{"compound": "O-vacancy defect near the interface between HfO2 and Si(001)", "system": "4.2 Å into the amorphous HfO2 from interface 2, the lower (001) face of Si against HfO2, at a site bonded to 3 Hf, Fermi level at the VBM of Si, against O2 molecules", "method": "DFT (r2SCAN)", "remark": "one site in one model; not checked against measurements", "formation energy of the defect with charge q = +1 [eV]": 6.15, "formation energy of the defect with charge q = 0 [eV]": 6.90}